DFT results

Ba2CaPd2 [Immm] by r2SCAN meta-GGA -> mean Ba Bader volume 33.0 Å³, mean Ca Bader volume 19.7 Å³, mean Pd Bader volume 38.8 Å³
AgBi₅Sr₈ [I4̄] by r²SCAN+rVV10 -> mean Sr Bader volume 22.4 Å³, mean Ag Bader volume 46.4 Å³, mean Bi Bader volume 57.5 Å³